Simulation summary

When Ti₃PtC (No. 74) is calculated with r²SCAN, the elastic constant (C11) is 346 GPa, the elastic constant (C12) is 86.7 GPa, the elastic constant (C13) is 139 GPa, the elastic constant (C22) is 359 GPa, the elastic constant (C23) is 118 GPa and the elastic constant (C33) is 352 GPa.
When Sc₄RuAl (No. 15) is calculated with r²SCAN, the energy of formation is -0.34 eV per atom.
We ran r²SCAN on CuAlSeS (I212121) and found that its volume is 19.9 Å³ per atom.
When NaCaZnScSi₄O₁₂ (No. 5) is calculated with r²SCAN, the mean Bader basin volume (Na) is 8.2 Å³, the mean Bader basin volume (Ca) is 11.7 Å³, the mean Bader basin volume (Zn) is 8.6 Å³, the mean Bader basin volume (Sc) is 8.2 Å³, the mean Bader basin volume (Si) is 2.8 Å³ and the mean Bader basin volume (O) is 14.7 Å³.